First-principles data

Task: estimate the PET-OMAD-S (machine-learned potential) result for In2Al2NP3 (space group Pmm2) (+3% uniaxial strain along [010]).
Answer: volume 20.0 Å³/atom

Task: estimate the DFT (r2SCAN) result for Sn2AuCu2Ag (space group I4mm) ([110]–[001] shear strain: +3.6%).
Answer: calculated band-gap energy 0.00 eV

Task: estimate the AK13 result for Ag3SeF (space group R3).
Answer: me* 0.49 mₑ

Task: estimate the HSEsol result for ordered In0.4Al0.6As0.4Sb0.6 (space group R3m).
Answer: calculated band-gap energy 0.32 eV